Calculated properties

gas-phase NH₃⁺ formation via e⁻ + BCl(NH₃) → BCl + NH₃⁺ + 2e⁻ | B2GP-PLYP-D3(BJ)//ωB97X-D3(BJ) (remark: not checked against measurements) | thermochemical threshold energy at 0 K: 10.27 eV
the gas-phase dissociative ionization e⁻ + WOCl4(OMe2) → WCl4(OMe2) + O⁺ + 2 e⁻ | ωB97M-V//ωB97X-D3(BJ) (remark: not checked against measurements) | thermochemical threshold energy at 0 K: 19.47 eV